DFT results

At the PBEsol on HSE06 geometries level, the Cl–Ti complex (Cl_C–Ti_Si) in 4H-SiC (4H polytype, charge -1, spin 1, on the quasi-cubic site of C and the quasi-cubic site of Si, about Cs symmetry, nucleus: C with 3 Si at 1.81 to 1.82 Å and 1 Ti at 2.05 Å, 2.05 Å from the atom with the most spin, mean of 3 alike) shows an A_iso(¹³C) of -4.70 MHz, an axial component b of the carbon-13 hyperfine tensor (A∥ = a + 2b) of 1.56 MHz and a net unpaired spin inside the atomic Voronoi polyhedron of 0.041 electrons.
According to DD-PBE0 on HSE06 geometries, a substitutional Au dopant (Au_C) in diamond (C) (charge -1, spin 1, about C3v symmetry, nucleus: C with 4 C at 1.51 to 1.55 Å, 3.99 Å from the atom with the most spin, mean of 3 alike) has an A_iso(¹³C) of 10.9 MHz, an axial component b of the carbon-13 hyperfine tensor (A∥ = a + 2b) of 1.20 MHz and a net unpaired spin inside the atomic Voronoi polyhedron of 0.019 electrons.